Calculated properties

- CaLaAgCu in #216: DFT-LDA formation energy -0.18 eV/atom
- RbZnLuBr6 in #149: HSE06 hybrid DFT formation energy -1.72 eV/atom
- Cd3Hg2Zn2Te7 in #160: r2SCAN meta-GGA formation energy -0.44 eV/atom
- Sc2Se3 in #62: SCAN (remark: doubtful: it includes the strain energy of another functional's geometry) formation energy -1.81 eV/atom
- Hf3MoC4 in Cmmm: r2SCAN+rVV10 formation energy -0.89 eV/atom
- V2Sn3S7Se3 in #156: rVV10 formation energy -0.54 eV/atom
- La2Sc4In3Ga3 in #139: DFT (PBEsol) formation energy -0.53 eV/atom
- Sn3Te in #123: RPA@r2SCAN formation energy -0.05 eV/atom
- ZnN6 in #5: r2SCAN+D3(BJ)-ATM (remark: doubtful: it includes the strain energy of another functional's geometry) formation energy 0.37 eV/atom; vs experiment: ZnN6 (phase not stated): formation enthalpy = 52 kcal/mol (298.15 K)
- SbGaSO6 in #149: DFT (PBEsol) formation energy -1.23 eV/atom
- Sc2SSeH2 in #164: RPA@r2SCAN formation energy -1.44 eV/atom
- La2RhCuC in #123: DFT (PBEsol) formation energy -0.24 eV/atom